Calculated properties

compound & space group & case & functional & remark & smallest-magnitude principal value of the ¹¹B hyperfine tensor [MHz] & intermediate-magnitude principal value of the ¹¹B hyperfine tensor [MHz] & ¹¹B hyperfine tensor eigenvalue of largest magnitude [MHz] & core spin-polarisation contribution to the ¹¹B Fermi contact term [MHz] \\
\hline
BN & F-43m & vanadium (V, which isn't a vacancy) on B's site, charge -1, spin 3/2, about C3v symmetry, nucleus: B with 4 N at 1.50 to 1.58 Å, 2.64 Å from the atom with the most spin, mean of 3 alike & HSE06 hybrid DFT & in a test radical the isotropic part was over 25% off the all-electron value & 2.59 & 3.27 & 6.15 & -0.21 \\